Computed values

Q: What does r²SCAN give for CsCu4S3 in P4/mmm?
A: The electrical resistivity of a square nanowire 8 nm wide at 300 K (r2SCAN) is 90.6 μΩ-cm.

Q: What does r²SCAN give for Ti2InN in P63/mmc?
A: The electrical resistivity of a square nanowire 8 nm wide at 300 K (r2SCAN) is 54.6 μΩ-cm.

Q: What does r²SCAN give for the Au-Be compound Au4Be3 in I4/mmm, No. 139?
A: The electrical resistivity of a square nanowire 8 nm wide at 300 K (r2SCAN) is 19.5 μΩ-cm.